Simulation summary

rutile (titanium dioxide), arsenic substituting for oxygen by DD-RSH-CAM (remark: this charge state isn't settled) -> distance between As and its nearest neighbor O in the +7 charge state 1.65 Å, off-center distance of the As dopant, charge state +7 1.68 Å
tetragonal perovskite lead titanate, arsenic substituting for oxygen, substitutional site 1b, coordination number 1 with Ti ligands, mean bond length at the site 1.76 Å by HSE06 -> distance between As and its nearest neighbor O in the +7 charge state 1.78 Å, off-center distance of the As dopant, charge state +7 2.42 Å
ordered Hf0.5Zr0.5O2 (space group P-1), arsenic substituting for oxygen, chemically ordered alloy, 2i lattice site, neighbour shell of 1 Hf, 2 Zr and 1 O with mean radius 2.20 Å by r²SCAN -> distance between As and its nearest neighbor O in the +2 charge state 1.98 Å, off-center distance of the As dopant, charge state +2 1.95 Å
ordered Mg0.5Zn0.5O (space group Pmc21), arsenic substituting for magnesium, alloy with ordered site occupancies by HSE06 (remark: this charge state isn't settled) -> distance between As and its nearest neighbor O in the +3 charge state 1.70 Å, off-center distance of the As dopant, charge state +3 0.04 Å, distance between As and its nearest neighbor O in the +1 charge state 1.81 Å, off-center distance of the As dopant, charge state +1 0.06 Å